Computed values

We ran r²SCAN+rVV10 on the reaction Si-C + H2S → Si-SH + H-C of one molecule with one Si-C bond in a-SiC:H with 42 at.% H (modeled as Si40C44H60) (one representative bond (d = 1.88 Å), attacked Si with 4 C neighbours, leaving C with 2 H and 2 Si neighbours at 107°, 108°, 111° to the bond, no molecule present) (remark: the glass is a bond-switching model) and found that its QTAIM charge of the attacked Si center is 2.72 e and its Bader effective charge of the departing C atom is -1.46 e. We ran RPBE on r²SCAN geometries on the Sb interstitial in Mo2C [Pbcn] (remark: not checked against measurements) and found that its E_sol(Sb) vs. bulk Sb is 7.38 eV. We ran r²SCAN+rVV10//rev-vdW-DF2 on NH2NH adsorbed on Mo(110) precovered with 1.1 PhMe per nm² (lateral cell area: 1.75 nm²) (remark: the same calculation in rev-vdW-DF2 missed its lab check on clean surfaces) and found that its reaction energy of formation from gaseous NH3 and gaseous H2 is -0.20 eV. We ran r2SCAN on a Si atom occupying an Al lattice site complexed with a vacant N site in 2H-AlN (net spin moment: 1 μB for charge +3, 0 μB for charge +2, metastable defect configuration for charge +3) (remark: one charge is never the lowest (negative U); the pair isn't bound at some charges; one charge would lose its carrier to a band; from an extrapolated curve; such values missed their lab check) and found that its relaxation energy in charge state +3, from the equilibrium geometry of charge state +2 is 1.01 eV and its mean number of phonons emitted (Huang–Rhys factor) on relaxing in charge state +3 from the charge +2 geometry is 28. We ran r²SCAN with semicore states on an O atom (bonded to 1 In and 1 Ga at 1.79 to 2.06 Å) in amorphous In-Ga oxide (In:Ga = 1:5) (defect-free, quenched sample 4) (remark: such values missed their lab check; a learned potential made the glass) and found that its C_Q(¹⁷O) is 5.55 MHz. We ran rev-vdW-DF2 on the band of the O-H stretch of hydrogen-bonded OH bonded to Hf and Si (one mode per cell) at the reacting site before the step O-HfBr3* + H → O-HfBr2* + HBr (earlier: HfBr4 binds at O-H and loses Br as HBr) on α-cristobalite SiO2(101) with 4.9 single silanols per nm² (1.6 nm² cell) (remark: not checked against measurements) and found that its IR intensity per cell from the dynamic dipole normal to the surface is 0.8 km/mol. We ran LAK on r²SCAN geometries on a Zn atom (bonded to 4 O; 3.56 Å from the defect) at interstitial H (charge -1; as H on metal; nearest metals Zn at 1.6 Å, Zn at 1.7 Å, Zn at 2.7 Å, Zn at 2.9 Å and Zn at 3.0 Å) in amorphous Ga-Zn oxide (Ga:Zn = 1:5) (remark: such values missed their lab check; a learned potential made the glass; usually not the lowest form at this charge; includes a lasting rearrangement of the glass; the sign means little, as η is near 1) and found that its ⁶⁷Zn quadrupole coupling constant (C_Q) is -15.0 MHz. We ran r2SCAN on a P atom occupying a Si lattice site complexed with a vacant Si site in zircon (ZrSiO4) (charge -3, atom: O with 1 P at 1.55 Å and 2 Zr at 2.20 to 2.39 Å, 1.5 Å from the defect) and found that its ground-state q_Bader(O) is -1.49 e and its O Bader charge variation ΔQ with respect to the perfect lattice is -0.01 e. When TiO2 [I4_1/amd] (anatase, (010)[100] shear, remaining stresses relaxed to zero) is calculated with r2SCAN (remark: past the first instability in r2SCAN), the relative volume change at 17.5% shear strain is -0.2 %, the relative volume change at 21% shear strain is -0.2 %, the relative volume change at 24.5% shear strain is -0.1 %, the relative volume change at 28% shear strain is 0.0 %, the relative volume change at 31.5% shear strain is 0.2 % and the relative volume change at 35% shear strain is 0.5 %. We ran HSE06 on r²SCAN geometries on BAs (F-43m) with a substitutional selenium concentration of 1.1×10²¹ cm⁻³ (3.12% of the arsenic sublattice) (neutral dopants arranged periodically, fixed undoped r2SCAN cell, without spin-orbit interaction) (remark: this method missed its lab check) and found that its calculated carrier-induced bandgap shift at matched electron density (undoped host, uniform neutralising background) is -0.030 eV, its optical effective mass for the same electron doping modelled by a uniform neutralising background instead of dopants is 0.366 m_0 and its unscreened ωp of the jellium-compensated pristine host at equal electron concentration is 2.07 eV. We ran DD-r²SCAN on an As atom occupying a N lattice site complexed with a native N interstitial in wurtzite GaN [P6_3mc] (total magnetic moment 0 μB for q = +3 and 1 μB for q = +2) (remark: it has rearranged away from the named sites; one charge is never the lowest (negative U)) and found that its mass-weighted atomic displacement between the relaxed +3 and +2 charge states is 13.40 amu^½ Å and its maximum atomic displacement between charge states +3 and +2 is 1.04 Å. We ran HSE06 ΔSCF on r²SCAN geometries on the O atom (of those within 4 Å) whose 1s level changes most at interstitial H (charge -1) in amorphous Ga-Zn oxide (Ga:Zn = 1:1) (remark: not checked against measurements; a learned potential made the glass; some sites aren't minima in HSE06; some sites include a lasting rearrangement of the glass; most sites probably have a lower form) and found that its O 1s XPS BE shift variability between sites (1 SD, n = 34) is 0.45 eV.